{"compound": "Ba2UMg2As4", "space_group": "No. 12", "method": "r2SCAN+rVV10", "⟨V_Bader⟩(Ba) [Å³]": 28.5, "⟨V_Bader⟩(U) [Å³]": 22.4, "⟨V_Bader⟩(Mg) [Å³]": 6.5, "⟨V_Bader⟩(As) [Å³]": 38.7}
{"compound": "La4Co3O10", "space_group": "No. 42", "method": "r2SCAN+U", "⟨V_Bader⟩(La) [Å³]": 17.7, "⟨V_Bader⟩(Co) [Å³]": 7.2, "⟨V_Bader⟩(O) [Å³]": 11.6}
{"compound": "La12In3Bi", "space_group": "No. 123", "method": "r²SCAN", "⟨V_Bader⟩(La) [Å³]": 29.9, "⟨V_Bader⟩(In) [Å³]": 41.2, "⟨V_Bader⟩(Bi) [Å³]": 42.6}
{"compound": "Mg3Ga", "space_group": "No. 194", "method": "r²SCAN", "⟨V_Bader⟩(Mg) [Å³]": 9.5, "⟨V_Bader⟩(Ga) [Å³]": 51.5}
{"compound": "C14H15ClO2S", "space_group": "No. 2", "method": "r2SCAN+rVV10", "⟨V_Bader⟩(C) [Å³]": 9.3, "⟨V_Bader⟩(H) [Å³]": 6.5, "⟨V_Bader⟩(O) [Å³]": 16.2, "⟨V_Bader⟩(S) [Å³]": 15.8, "⟨V_Bader⟩(Cl) [Å³]": 29.6}
{"compound": "Y7Al2Te2", "space_group": "No. 44", "method": "r²SCAN", "⟨V_Bader⟩(Y) [Å³]": 21.4, "⟨V_Bader⟩(Al) [Å³]": 41.0, "⟨V_Bader⟩(Te) [Å³]": 42.1}
{"compound": "BaNiZrS3", "space_group": "No. 63", "method": "r²SCAN", "⟨V_Bader⟩(Ba) [Å³]": 24.7, "⟨V_Bader⟩(Ni) [Å³]": 12.5, "⟨V_Bader⟩(Zr) [Å³]": 12.8, "⟨V_Bader⟩(S) [Å³]": 24.7}
{"compound": "nickel monohydride", "space_group": "No. 225", "method": "r²SCAN", "⟨V_Bader⟩(Ni) [Å³]": 9.5, "⟨V_Bader⟩(H) [Å³]": 3.0}
{"compound": "MnFe6Al5", "space_group": "Cmmm", "method": "r²SCAN", "⟨V_Bader⟩(Mn) [Å³]": 11.8, "⟨V_Bader⟩(Fe) [Å³]": 16.8, "⟨V_Bader⟩(Al) [Å³]": 7.7}
{"compound": "C24H20Mn3N10O10", "space_group": "No. 2", "method": "r2SCAN+rVV10", "⟨V_Bader⟩(Mn) [Å³]": 9.9, "⟨V_Bader⟩(C) [Å³]": 9.5, "⟨V_Bader⟩(O) [Å³]": 15.5, "⟨V_Bader⟩(N) [Å³]": 14.0, "⟨V_Bader⟩(H) [Å³]": 5.2}
{"compound": "Li3Mg2NbO6", "space_group": "No. 70", "method": "r²SCAN", "⟨V_Bader⟩(Li) [Å³]": 2.9, "⟨V_Bader⟩(Mg) [Å³]": 4.5, "⟨V_Bader⟩(Nb) [Å³]": 8.7, "⟨V_Bader⟩(O) [Å³]": 14.1}
{"compound": "C13H13ClN2OS", "space_group": "No. 2", "method": "r2SCAN+rVV10", "⟨V_Bader⟩(C) [Å³]": 9.6, "⟨V_Bader⟩(H) [Å³]": 5.9, "⟨V_Bader⟩(O) [Å³]": 15.7, "⟨V_Bader⟩(N) [Å³]": 13.3, "⟨V_Bader⟩(S) [Å³]": 30.6, "⟨V_Bader⟩(Cl) [Å³]": 31.4}
{"compound": "La2NbRh4As3", "space_group": "No. 115", "method": "r²SCAN", "⟨V_Bader⟩(La) [Å³]": 20.6, "⟨V_Bader⟩(Nb) [Å³]": 15.3, "⟨V_Bader⟩(Rh) [Å³]": 19.0, "⟨V_Bader⟩(As) [Å³]": 18.4}
{"compound": "Y3Ni3Al8", "space_group": "No. 12", "method": "r²SCAN", "⟨V_Bader⟩(Y) [Å³]": 15.5, "⟨V_Bader⟩(Ni) [Å³]": 24.7, "⟨V_Bader⟩(Al) [Å³]": 15.1}
{"compound": "Pd5Pt4Au", "space_group": "P4/mmm", "method": "r²SCAN", "⟨V_Bader⟩(Pd) [Å³]": 14.1, "⟨V_Bader⟩(Pt) [Å³]": 16.3, "⟨V_Bader⟩(Au) [Å³]": 17.0}
{"compound": "MnPt5", "space_group": "No. 65", "method": "r²SCAN", "⟨V_Bader⟩(Mn) [Å³]": 9.4, "⟨V_Bader⟩(Pt) [Å³]": 16.2}
{"compound": "SrCu6Ge2", "space_group": "P4/mmm", "method": "r²SCAN", "⟨V_Bader⟩(Sr) [Å³]": 17.8, "⟨V_Bader⟩(Cu) [Å³]": 13.2, "⟨V_Bader⟩(Ge) [Å³]": 20.7}
{"compound": "TiNi4Si2", "space_group": "No. 136", "method": "r²SCAN", "⟨V_Bader⟩(Ti) [Å³]": 10.5, "⟨V_Bader⟩(Ni) [Å³]": 11.9, "⟨V_Bader⟩(Si) [Å³]": 12.7}
{"compound": "C11H12ClN", "space_group": "No. 4", "method": "r2SCAN+rVV10", "⟨V_Bader⟩(C) [Å³]": 10.6, "⟨V_Bader⟩(H) [Å³]": 5.7, "⟨V_Bader⟩(N) [Å³]": 13.6, "⟨V_Bader⟩(Cl) [Å³]": 35.5}
{"compound": "Cs2HgGeTe4", "space_group": "No. 121", "method": "r2SCAN+rVV10", "⟨V_Bader⟩(Cs) [Å³]": 35.5, "⟨V_Bader⟩(Hg) [Å³]": 29.1, "⟨V_Bader⟩(Ge) [Å³]": 20.4, "⟨V_Bader⟩(Te) [Å³]": 45.5}
{"compound": "TiTa2Ru", "space_group": "No. 139", "method": "r²SCAN", "⟨V_Bader⟩(Ti) [Å³]": 10.1, "⟨V_Bader⟩(Ta) [Å³]": 17.8, "⟨V_Bader⟩(Ru) [Å³]": 19.7}
{"compound": "LaPt4Sn", "space_group": "F-43m", "method": "r²SCAN", "⟨V_Bader⟩(La) [Å³]": 18.7, "⟨V_Bader⟩(Pt) [Å³]": 19.0, "⟨V_Bader⟩(Sn) [Å³]": 19.8}
{"compound": "Bi3AuS5", "space_group": "No. 12", "method": "r2SCAN+rVV10", "⟨V_Bader⟩(Bi) [Å³]": 23.1, "⟨V_Bader⟩(Au) [Å³]": 24.8, "⟨V_Bader⟩(S) [Å³]": 26.3}
{"compound": "Fr3Ca2Cl7", "space_group": "No. 139", "method": "r2SCAN+rVV10", "⟨V_Bader⟩(Fr) [Å³]": 43.2, "⟨V_Bader⟩(Ca) [Å³]": 12.7, "⟨V_Bader⟩(Cl) [Å³]": 34.4}
{"compound": "KRa2ReO6", "space_group": "No. 14", "method": "r²SCAN", "⟨V_Bader⟩(K) [Å³]": 16.2, "⟨V_Bader⟩(Ra) [Å³]": 27.7, "⟨V_Bader⟩(Re) [Å³]": 8.5, "⟨V_Bader⟩(O) [Å³]": 14.6}
{"compound": "CsKYb2P2", "space_group": "P4mm", "method": "r2SCAN+rVV10", "⟨V_Bader⟩(Cs) [Å³]": 41.0, "⟨V_Bader⟩(K) [Å³]": 25.4, "⟨V_Bader⟩(Yb) [Å³]": 19.1, "⟨V_Bader⟩(P) [Å³]": 43.3}
{"compound": "RuSi2", "space_group": "Cmce", "method": "r²SCAN", "⟨V_Bader⟩(Ru) [Å³]": 17.4, "⟨V_Bader⟩(Si) [Å³]": 12.2}
{"compound": "ThTe2Br2", "space_group": "No. 12", "method": "r2SCAN+rVV10", "⟨V_Bader⟩(Th) [Å³]": 21.8, "⟨V_Bader⟩(Te) [Å³]": 40.5, "⟨V_Bader⟩(Br) [Å³]": 36.1}
{"compound": "ZnSbN", "space_group": "No. 8", "method": "r2SCAN+rVV10", "⟨V_Bader⟩(Zn) [Å³]": 15.7, "⟨V_Bader⟩(Sb) [Å³]": 36.0, "⟨V_Bader⟩(N) [Å³]": 18.3}
{"compound": "KBaAsS3", "space_group": "No. 14", "method": "r2SCAN+rVV10", "⟨V_Bader⟩(K) [Å³]": 22.0, "⟨V_Bader⟩(Ba) [Å³]": 26.0, "⟨V_Bader⟩(As) [Å³]": 22.5, "⟨V_Bader⟩(S) [Å³]": 32.4}
{"compound": "LiAg2YBr6", "space_group": "No. 148", "method": "r2SCAN+rVV10", "⟨V_Bader⟩(Li) [Å³]": 3.9, "⟨V_Bader⟩(Ag) [Å³]": 20.2, "⟨V_Bader⟩(Y) [Å³]": 14.7, "⟨V_Bader⟩(Br) [Å³]": 34.9}
{"compound": "Y4PdZn3", "space_group": "No. 123", "method": "r²SCAN", "⟨V_Bader⟩(Y) [Å³]": 17.1, "⟨V_Bader⟩(Pd) [Å³]": 28.7, "⟨V_Bader⟩(Zn) [Å³]": 27.1}